Computed values

AlMe3 adsorbed on bare β-Si3N4(0001), coverage 0.67 per nm², intact; RPBE-D3//r²SCAN+rVV10 (remark: not checked against measurements; the surface is metastable, as it has a lower form; at best metastable, as a reacted form is lower in r2SCAN+rVV10); E(adsorbate/surface) − E(surface) − ½E(Al2Me6): -1.97 eV
AlMe2Cl adsorbed on bare α-quartz SiO2(0001), closed by siloxane bridges, coverage 0.70 per nm², intact; ωB97M-V//r²SCAN+rVV10 (remark: not checked against measurements); ΔE_ads relative to ½ [Al(CH3)2Cl]2(g): 0.04 eV
AlMe3 adsorbed on Si(111), with one OH on each top Si atom, coverage 0.87 per nm², intact; HSE06-D3//r²SCAN+rVV10 (remark: not checked against measurements; an idealized termination); E(adsorbate/surface) − E(surface) − ½E(Al2Me6): -0.62 eV